| Formula | Space group | System | Theory | Remark | Result |
|---|---|---|---|---|---|
| MoW3O12 | Cm | - | rev-vdW-DF2 | doubtful | average electron effective mass 0.53 m_e |
| half-Heusler HfPtPb | - | - | HISS | - | average electron effective mass 0.59 m_e |
| Pt3Ag2 | P1 | Li substituting for Ag (site 3 of 4), 1 in 12 | HSE06 | - | electronic DOS in a window of about ±0.4 eV centered on the Fermi energy 0.553 states/eV per atom |
| Nb9Mo7 | Pm-3m | substitutional Zr impurity at the Nb site (ZrNb) (next to 8 Nb), 1 in 18 | PBEsol | - | electronic DOS in a window of about ±0.4 eV centered on the Fermi energy 0.798 states/eV per atom |
| Ti2WMoC4 | C2/m | - | PBEsol | - | mean atomic volume 10.0 A^3/atom |
| IrPt8 | I4/mmm | - | PET-MAD-S 1.6 (machine-learned potential) | - | K_0 231 GPa |
| Cs3PtO4 | I4/mmm | - | HSE06 | doubtful: the cells may be in different spin or electronic states, so their differences needn't come from the stated change | electronic DOS in a window of about ±0.2 eV centered on the Fermi energy 1.117 states/eV per atom |
| zinc blende ZnS | - | substitutional Pb impurity at the Zn site (PbZn), 1 in 16 | WC | doubtful: it includes the strain energy of another functional's geometry | energy of substitution 1.95 eV |
| AlB2-type vanadium diboride(10-11) surface | - | 3.9 Å film | r²SCAN | - | avg. NN distance r_NN 1.848 Å; film thickness measured between the outermost atomic centers 2.541 Å; minimum nearest-neighbour distance 1.684 Å |
| MgY4In3 | I4/mmm | (100) surface, 13.1 Å film | N12 | doubtful: it includes the strain energy of another functional's geometry | specific surface energy 1.12 J m⁻² |
| molybdenum mononitride | P3m1 | substitutional Re impurity at the Mo site (ReMo), 1 in 18 | OFR2 | - | electronic DOS in a window of about ±0.4 eV centered on the Fermi energy 0.549 states/eV per atom |
| Zr6SnBi2 | P-62m | (10-10) surface, 13.3 Å film | r²SCAN | - | avg. NN distance r_NN 2.927 Å; film thickness measured between the outermost atomic centers 11.45 Å; minimum nearest-neighbour distance 2.815 Å |
| ZrTaC2 | R-3m | substitutional Hf impurity at the Zr site (HfZr), 1 in 8 | r2SCAN+SOC | - | electronic DOS in a window of about ±0.4 eV centered on the Fermi energy 0.245 states/eV per atom |
| TiV3C2P2(11-20) surface | P3m1 | 4.6 Å film | r²SCAN | - | avg. NN distance r_NN 2.081 Å; film thickness measured between the outermost atomic centers 3.682 Å; minimum nearest-neighbour distance 1.940 Å |
| Be12Au | I4/mmm | neutral H interstitial defect (H_i), 52-atom cell, Au-rich | HSE06 | doubtful: it includes the strain energy of another functional's geometry | energy of formation 1.30 eV |
| Er2RuAu3Sn2 | P-4m2 | - | PET-OMat-S (machine-learned potential) | - | ΔH_f -0.51 eV atom⁻¹ |
| LuScTl2Se4 | P2/m | - | HSE06 | - | calculated band gap 1.22 eV |
| V3WRu2 | - | (010) slab, about 13 Å thick ({110} on the underlying cubic axes), with Mn for the outermost Ru | HSEsol | - | calculated band gap 0.00 eV |
| NaSmTe2 | R-3m | (11-20) surface, 4.5 Å film | HSE06 | doubtful: it includes the strain energy of another functional's geometry | specific surface energy 0.44 J m⁻² |
| YScPd4Sn2(11-20) surface | R-3m | 6.9 Å film | PBEsol | - | workfunction 3.83 eV |
| Zr4NiGe | I422 | - | r²SCAN | - | ΔH_f -0.52 eV atom⁻¹ |
| Al2PN | Cm | - | PET-MAD-S 1.6 (machine-learned potential) | without LO-TO splitting | highest Γ-point phonon frequency 674 cm⁻¹ |
| MgHgS2 | R-3m | substitutional Sb impurity at the S site (SbS), 1 in 14 | r²SCAN | - | a-axis lattice constant 3.961 Å; unit-cell parameter c 21.84 Å; mean dopant-site bond length (CN = 4) 2.833 Å; relative variation of the volume per atom 2.681 % |
| MnNi4Ge(100) surface | C2/m | 15.0 Å film | HSEsol | - | electronic DOS in a window of about ±0.2 eV centered on the Fermi energy 0.258 states/eV per atom; spin polarisation near the Fermi level 1.72 %; largest on-site spin moment 3.889 μB |
| Ca2Au6Sb | P-3m1 | - | HSE06 | - | calculated band gap 0.00 eV |
| InGaSe2 | Pmm2 | Pb substituting for Ga (site 2 of 2), 1 in 8 | r2SCAN+D3(BJ) | doubtful | total spin moment per cell 0.333 μB; largest on-site spin moment 0.058 μB |
| PtAu5(010) surface | Cmmm | 6.0 Å film | PBEsol | - | electronic DOS in a window of about ±0.2 eV centered on the Fermi energy 0.310 states/eV per atom |
| NiAs-type nickel polonide | - | neutral interstitial Po (Po_i), 32-atom cell, Ni-rich | r²SCAN | - | energy of formation 4.65 eV |
| Nb4GeSe8(001) surface | F-43m | 10.4 Å film | HSE12 | - | calculated minimum direct band gap 0.991 eV |
| TaIrSi | Pnma | substitutional W impurity at the Ta site (WTa), 1 in 8 | LDA | doubtful: it includes the strain energy of another functional's geometry | energy of substitution 1.35 eV |
| La2PdGa(110) surface | P4/mmm | 5.1 Å film | r2SCAN+SOC | - | specific surface energy 0.79 J m⁻² |
| NbVO5 | P21/m | - | CHGNet 0.3.0 (machine-learned potential) | - | lowest q = 0 optical phonon frequency ν_opt (minus sign if imaginary) 10.65 cm⁻¹ |